Task: estimate the CHGNet 0.3.0+D3(BJ) (machine-learned potential) result for tetragonal strontium aluminum niobate (Sr2AlNbO6) [P4/mmm] (+1.6% (001) biaxial strain, out-of-plane dimension fixed).
Answer: elastic strain energy 8.268 meV per atom and mean in-plane normal stress in the tension-positive convention 6.516 GPa

Task: estimate the PBE result for tetragonal InGaS2 [P4/mmm].
Answer: mean atomic volume 20.9 Å³/atom

Task: estimate the r2SCAN result for a sheet of BiAs3Se3Te3 (on the lattice of BiSb3Se3Te3).
Answer: electron effective mass 0.14 m0

Task: estimate the r2SCAN result for BaPbSn2O6 [Cm].
Answer: mean atomic volume 13.9 Å³/atom

Q: What does PBEsol give for Fe2RuPt [P4/mmm] (at 2 GPa)?
A: The mean atomic volume is 12.8 Å³/atom.

Task: estimate the PET-OMat-S (machine-learned potential) result for Si2GeC [P-4m2].
Answer: mean atomic volume 15.3 Å³/atom

Q: What does rev-vdW-DF2 give for WReS4 [P-6m2] (at 6 GPa)?
A: The lattice parameter a is 3.104 Å, the lattice constant c is 11.67 Å, the density ρ is 8.498 g/cm³, the mean nearest-neighbor separation is 2.398 Å, the smallest first-neighbour distance of rhenium is 2.398 Å and the maximum distance from Re to its first-shell neighbors is 2.398 Å.

Task: estimate the Tersoff (force field) result for Ge7Si3 [R3m] (+3% biaxial strain in the (0001) plane, other dimensions held).
Answer: elastic strain energy 24.08 meV per atom and mean in-plane normal stress in the tension-positive convention 5.504 GPa

Q: What does r2SCAN give for orthorhombic TaNb2C3 [Immm] (under biaxial strain of +1.5% in the (001) plane)?
A: The N(E) within ~0.2 eV of EF is 0.338 states/eV per atom.

Task: estimate the optB88-vdW result for 1T-HfSe2 [P-3m1].
Answer: C33 46.75 GPa, C44 13.94 GPa and ν (Hill average) 0.223

Q: What does LDA give for sinoite (disilicon dinitride oxide) (+2% uniaxial deformation along [100])?
A: The lowest optical phonon frequency at Γ (imaginary shown as negative) is 182.7 cm-1.

Q: What does PET-OMat-S (machine-learned potential) give for trigonal Tl2MnCoCl6 [P-3m1] (remark: without LO-TO splitting)?
A: The highest optical phonon frequency at Γ is 260 cm-1.